First-principles data

Task: estimate the rev-vdW-DF2 on r2SCAN+rVV10 geometries result for the reaction Si-N + HF → Si-F + H-N of one molecule with one Si-N bond in amorphous Si40O40N18C10H14 cell representing SiOCN with 11 at.% H (reaction at one 1.75 Å bond selected for a low product state, where the attacked Si has 2 O and 2 N ligands and the departing N binds 3 Si at 125° and 126° to that bond) (remark: not checked against measurements; the glass is a bond-switching model).
Answer: energy of the pre-reaction complex relative to the gas-phase molecule and the bare glass -0.39 eV

Q: What does rev-vdW-DF2 on r2SCAN+rVV10 geometries give for the reaction Si-O + HF → Si-F + H-O of one molecule with one Si-O bond in amorphous carbon-doped silicon oxide (SiCOH) with a methyl/Si molar ratio of two thirds (represented by Si27C18O45H54) (for one 1.63 Å Si–O bond selected for low transition-state energy, attacked Si coordinated by 3 O and 1 C, leaving O by 2 Si, Si–O–Si angle 134°) (remark: not checked against measurements; the glass is a bond-switching model)?
A: The energy of the pre-reaction complex relative to the gas-phase molecule and the bare glass is -0.35 eV.

Task: estimate the PBE0-D3(BJ) on r2SCAN+rVV10 geometries result for the reaction Si-O + HF → Si-F + H-O of one molecule with one Si-O bond in fluorine-doped silicate glass (SiOF) with 7 at% F (Si36F8O68 supercell) (at a typical Si–O–Si linkage of 150°, breaking bond 1.62 Å, target Si bonded to 4 O, leaving O to 2 Si) (remark: not checked against measurements; the glass is a bond-switching model).
Answer: energy of the pre-reaction complex relative to the gas-phase molecule and the bare glass -0.20 eV

Task: estimate the rev-vdW-DF2 on r2SCAN+rVV10 geometries result for the reaction Si-O + HCl → Si-Cl + H-O of one molecule with one Si-O bond in amorphous organosilicate dielectric (SiCOH) averaging 0.33 methyl groups per silicon atom (simulated as Si30C10O55H30) (for a single site chosen for its low-energy product, bond length 1.63 Å, the Si under attack bound to 3 O and 1 C and the departing O to 2 Si at 151° to that bond) (remark: not checked against measurements; the glass is a bond-switching model).
Answer: energy of the pre-reaction complex relative to the gas-phase molecule and the bare glass -0.05 eV